Computed values

Task: estimate the r²SCAN + transition-state theory with a kT/h prefactor result for an O3≡Si• dangling bond near the SiO$_{2}$/Si$_{0.75}$Ge$_{0.25}$(001) interface, with the Si$_{0.75}$Ge$_{0.25}$ pseudomorphically strained to Si (3.6 Å into the amorphous SiO2 from interface 2, total charge 0, reaction: Si-H + HCl → Si-Cl + H2) (remark: one path at one site in one model; not checked against measurements).
Answer: log10 of the zero-point-energy-corrected forward reaction frequency in Hz (s⁻¹) at 125 °C -6.0, log10 of the zero-point-energy-corrected forward reaction frequency in Hz (s⁻¹) at 400 °C 2.0, log10(k$_{rev}$/s⁻¹) with zero-point energy correction at 125 °C -13.1 and log10(k$_{rev}$/s⁻¹) with zero-point energy correction at 400 °C -2.3